SrPbTi2O6 in P4mm by MACE-MPA-0 (machine-learned potential) (remark: without LO-TO splitting) => ω$_{max}$(Γ) 812 cm⁻¹
NiAs-type RhBi by DFT-r2SCAN (remark: doubtful: differences from other cells or methods may come from unequal k-meshes, smearings or other settings; without LO-TO splitting) => ω$_{max}$(Γ) 199 cm⁻¹
ordered PbS$_{0.5}$Se$_{0.5}$, freestanding sheet, in-plane uniaxial ε = +1%, ⊥ shortest lattice translation by PET-OMat-S (machine-learned potential) (remark: without LO-TO splitting) => ω$_{max}$(Γ) 237 cm⁻¹
Fe$_{2}$Au$_{3}$Ni$_{3}$ in P$\bar{4}$m2 by EAM (force field) (remark: without LO-TO splitting) => ω$_{max}$(Γ) 224 cm⁻¹
CuZnO$_{2}$ in P3m1 by SevenNet-0 (machine-learned potential) (remark: without LO-TO splitting) => ω$_{max}$(Γ) 482 cm⁻¹
ThPt$_{2}$Si$_{2}$ in P4/nmm, biaxial ε$_{∥}$ = -1%, (001) plane by CHGNet 0.3.0 (machine-learned potential) (remark: without LO-TO splitting) => ω$_{max}$(Γ) 279 cm⁻¹
In$_{5}$GaP$_{2}$Sb$_{4}$ in Cm by PET-MAD-S 1.6+D3(BJ) (machine-learned potential) (remark: without LO-TO splitting) => ω$_{max}$(Γ) 325 cm⁻¹
WMoSe4, sheet, +2.25% uniaxial strain in its plane, at right angles to a shortest lattice vector, other dimensions held by DFT-PBE (remark: without LO-TO splitting) => ω$_{max}$(Γ) 329 cm⁻¹
BaPd$_{2}$P$_{2}$ in I4/mmm, relaxed from I4/mmm by rev-vdW-DF2 (remark: without LO-TO splitting) => ω$_{max}$(Γ) 246 cm⁻¹
InAlP2 in P-4m2, -0.5% biaxial strain in the (001) plane by DFT-PBEsol (remark: without LO-TO splitting) => ω$_{max}$(Γ) 415 cm⁻¹
TaMo in Cmmm, +2.4% shear strain between [100] and [010] by PET-MAD-S 1.6 (machine-learned potential) (remark: without LO-TO splitting) => ω$_{max}$(Γ) 186 cm⁻¹
NiRu in P4/mmm by DFT (LDA) (remark: without LO-TO splitting) => ω$_{max}$(Γ) 249 cm⁻¹